We ran DFT-r2SCAN on Y₃Rh₈Bi in R3m, No. 160 and found that its imaginary part of the interband dielectric function at 0.5 eV is 108, its imaginary part of the interband dielectric function at 0.75 eV is 81, its imaginary part of the interband dielectric function at 1 eV is 55, its imaginary part of the interband dielectric function at 1.25 eV is 56, its imaginary part of the interband dielectric function at 1.5 eV is 49 and its imaginary part of the interband dielectric function at 2 eV is 24.

When Ba2ZnAl2 in Immm is calculated with DFT-r2SCAN, the imaginary part of the interband dielectric function at 3 eV is 12 and the imaginary part of the interband dielectric function at 5 eV is 5.1.

When Sc₄Pt₇Ga₆ in Im-3m, No. 229 is calculated with DFT-r2SCAN, the imaginary part of the interband dielectric function at 3 eV is 17 and the imaginary part of the interband dielectric function at 5 eV is 10.

We ran DFT-r2SCAN on Sc6Rh5Ga in Immm and found that its imaginary part of the interband dielectric function at 3 eV is 8.1 and its imaginary part of the interband dielectric function at 5 eV is 12.

When BaAu₂AsSe₄ in I222, No. 23 is calculated with r2SCAN+rVV10, the imaginary part of the interband dielectric function at 3 eV is 5.2 and the imaginary part of the interband dielectric function at 5 eV is 6.6.

When La₄Ni₁₃C₄ in Cmmm, No. 65 is calculated with DFT-r2SCAN, the imaginary part of the interband dielectric function at 0.5 eV is 67, the imaginary part of the interband dielectric function at 0.75 eV is 39, the imaginary part of the interband dielectric function at 1 eV is 29, the imaginary part of the interband dielectric function at 1.25 eV is 24, the imaginary part of the interband dielectric function at 1.5 eV is 22 and the imaginary part of the interband dielectric function at 2 eV is 19.

When Y₃Zn₂Ga₉ in Immm, No. 71 is calculated with DFT-r2SCAN, the imaginary part of the interband dielectric function at 0.5 eV is 81, the imaginary part of the interband dielectric function at 0.75 eV is 64, the imaginary part of the interband dielectric function at 1 eV is 53, the imaginary part of the interband dielectric function at 1.25 eV is 46, the imaginary part of the interband dielectric function at 1.5 eV is 36 and the imaginary part of the interband dielectric function at 2 eV is 29.

When ordered Mg₀.₇₅Zn₀.₂₅Pt₃ in P4/mmm, No. 123 is calculated with DFT-r2SCAN, the imaginary part of the interband dielectric function at 0.5 eV is 42, the imaginary part of the interband dielectric function at 0.75 eV is 33, the imaginary part of the interband dielectric function at 1 eV is 38, the imaginary part of the interband dielectric function at 1.25 eV is 37, the imaginary part of the interband dielectric function at 1.5 eV is 31 and the imaginary part of the interband dielectric function at 2 eV is 24.

We ran DFT-r2SCAN on ZrPd₇ in Fm-3m, No. 225 and found that its imaginary part of the interband dielectric function at 0.5 eV is 134, its imaginary part of the interband dielectric function at 0.75 eV is 66, its imaginary part of the interband dielectric function at 1 eV is 38, its imaginary part of the interband dielectric function at 1.25 eV is 26, its imaginary part of the interband dielectric function at 1.5 eV is 19 and its imaginary part of the interband dielectric function at 2 eV is 22.

When Mg₁₄CuBi in P-6m2, No. 187 is calculated with DFT-r2SCAN, the imaginary part of the interband dielectric function at 3 eV is 5.0 and the imaginary part of the interband dielectric function at 5 eV is 1.1.

We ran DFT-r2SCAN on Ti4MnCo in P4/mmm and found that its imaginary part of the interband dielectric function at 3 eV is 16 and its imaginary part of the interband dielectric function at 5 eV is 8.0.

We ran DFT-r2SCAN on Y₃Pd₂Cu₄ in C2/m, No. 12 and found that its imaginary part of the interband dielectric function at 3 eV is 12 and its imaginary part of the interband dielectric function at 5 eV is 5.2.

When LaRu in P6₃/mmc, No. 194 is calculated with DFT-r2SCAN, the imaginary part of the interband dielectric function at 0.5 eV is 14, the imaginary part of the interband dielectric function at 0.75 eV is 11, the imaginary part of the interband dielectric function at 1 eV is 11, the imaginary part of the interband dielectric function at 1.25 eV is 14, the imaginary part of the interband dielectric function at 1.5 eV is 25 and the imaginary part of the interband dielectric function at 2 eV is 21.

When MgPd5Au2 in I4/mmm is calculated with DFT-r2SCAN, the imaginary part of the interband dielectric function at 0.5 eV is 47, the imaginary part of the interband dielectric function at 0.75 eV is 38, the imaginary part of the interband dielectric function at 1 eV is 32, the imaginary part of the interband dielectric function at 1.25 eV is 28, the imaginary part of the interband dielectric function at 1.5 eV is 23 and the imaginary part of the interband dielectric function at 2 eV is 14.

We ran DFT-r2SCAN on Cu₅Si (pentacopper silicide) in P4/mmm, No. 123 and found that its imaginary part of the interband dielectric function at 3 eV is 9.7 and its imaginary part of the interband dielectric function at 5 eV is 7.7.

When LaRu4P12 in Im-3 is calculated with DFT-r2SCAN, the imaginary part of the interband dielectric function at 3 eV is 15 and the imaginary part of the interband dielectric function at 5 eV is 17.

When Cu3Ge in Imm2 is calculated with DFT-r2SCAN, the imaginary part of the interband dielectric function at 3 eV is 9.3 and the imaginary part of the interband dielectric function at 5 eV is 8.7.

When Sc₂Rh₅Si in Pbam, No. 55 is calculated with DFT-r2SCAN, the imaginary part of the interband dielectric function at 3 eV is 18 and the imaginary part of the interband dielectric function at 5 eV is 12.

We ran DFT-r2SCAN on ZnHf3N2 in P63/mmc and found that its imaginary part of the interband dielectric function at 0.5 eV is 73, its imaginary part of the interband dielectric function at 0.75 eV is 60, its imaginary part of the interband dielectric function at 1 eV is 23, its imaginary part of the interband dielectric function at 1.25 eV is 23, its imaginary part of the interband dielectric function at 1.5 eV is 29 and its imaginary part of the interband dielectric function at 2 eV is 15.

When Nb₂VGa₂ in P4/mbm, No. 127 is calculated with DFT-r2SCAN, the imaginary part of the interband dielectric function at 3 eV is 18 and the imaginary part of the interband dielectric function at 5 eV is 11.

When Cu4GaGe in Cmcm is calculated with DFT-r2SCAN, the imaginary part of the interband dielectric function at 3 eV is 8.8 and the imaginary part of the interband dielectric function at 5 eV is 8.3.

When ordered ScCu₂Ga₁.₅Al₀.₅ in P-4m2, No. 115 is calculated with DFT-r2SCAN, the imaginary part of the interband dielectric function at 3 eV is 15 and the imaginary part of the interband dielectric function at 5 eV is 7.0.

We ran r2SCAN+rVV10 on La₃PTe₂ in C2/c, No. 15 and found that its imaginary part of the interband dielectric function at 3 eV is 4.9 and its imaginary part of the interband dielectric function at 5 eV is 8.8.

We ran DFT-r2SCAN on Ca₄Ni₃Cu in Pmm2, No. 25 and found that its imaginary part of the interband dielectric function at 0.5 eV is 61, its imaginary part of the interband dielectric function at 0.75 eV is 36, its imaginary part of the interband dielectric function at 1 eV is 24, its imaginary part of the interband dielectric function at 1.25 eV is 18, its imaginary part of the interband dielectric function at 1.5 eV is 17 and its imaginary part of the interband dielectric function at 2 eV is 13.